Calculated properties

| crystal | space group | case | theory | density of states within about 0.2 eV of the Fermi energy [states/eV per atom] | DOS spin polarization near E_F [%] | largest local magnetic moment (spin contribution) [Bohr magnetons] |
|---|---|---|---|---|---|---|
| L10 NiPt | P4/mmm | (110) surface, 3.8 Å film | DFT (PBE) | 1.585 | -56.78 | 0.822 |